DFT results

Q: What does HSE06 give for a (100)-oriented film of AuGeTe4 (thickness ≈ 10 Å, indices referred to the ordered cell, Se substituted for the outermost Te)?
A: The computed bandgap is 0.00 eV.